Calculated properties

Within GGA-PBEsol, C14 Mn₂Zr (#194) is found to have a density of states within about 0.4 eV of the Fermi level of 1.281 states/eV per atom, a spin polarisation near the Fermi level of 12.95 % and a largest spin moment on one atom of 0.825 μB.

Within GGA-PBEsol, orthorhombic Al₄Co₂PtRu (#65) (-1.5% biaxial strain in the (001) plane, {100} in the parent tetragonal cell) is found to have a density of states within about 0.4 eV of the Fermi level of 0.335 states/eV per atom.

A substitutional Br impurity at the Se site (Br_{Se}) in famatinite-type Cu₃SbSe₄ (substitution level 1/16) was studied in GGA-PBE, where its density of states within about 0.4 eV of the Fermi level equals 0.445 states/eV per atom.

A substitutional Sb impurity at the Ge site (Sb_{Ge}) (site 4 of 6) in monoclinic ordered Sn₀.₂₅Si₀.₂₅Ge₀.₅ (#6) (16.7% Sb doping) was studied in r2SCAN meta-GGA, where its density of states within about 0.4 eV of the Fermi level equals 0.249 states/eV per atom.

A neutral interstitial H atom (Hᵢ) in monoclinic Al₆NbTi (#12) (supercell of 24 atoms) was studied in GGA-PBE, where its density of states within about 0.4 eV of the Fermi level equals 0.259 states/eV per atom.

NbWTi2O8 (Cm) was studied in GGA-PBEsol, where its density of states within about 0.4 eV of the Fermi level equals 0.170 states/eV per atom.

Within GGA-PBEsol, a neutral Ta antisite on the Nb site (Ta_{Nb}) in rhombohedral ordered Ta₀.₅Nb₀.₅C (#166) (supercell of 28 atoms) is found to have a density of states within about 0.4 eV of the Fermi level of 0.329 states/eV per atom.

Within GGA-PBEsol, a neutral Mo-on-Zr antisite (site 1 of 2) in HfZr2MoB8 (Pmmm) (24-atom cell) is found to have a density of states within about 0.4 eV of the Fermi level of 0.322 states/eV per atom.